Compound	Case	Theory	∠(Cl–W–O)_max [degrees]	O–W–O interatomic angle [degrees]
gaseous WCl4(OiPr)2⁻	doublet, anion of: tetrachlorodiisopropoxotungsten	ωB97X-D3(BJ)	95	167